Within HSE06 on r²SCAN geometries, a Ga atom (bonded to 4 O; 2.95 Å from the defect) at interstitial H (charge +1; as a hydroxyl; nearest metals In at 2.7 Å, In at 2.7 Å, Ga at 2.9 Å, In at 3.6 Å and Ga at 4.0 Å) in low-density a-InGaZnO4 model with ρ = 5.53 g·cm⁻³ (remark: such values missed their lab check; a learned potential made the glass) is found to have a ⁷¹Ga C_Q of 16.6 MHz.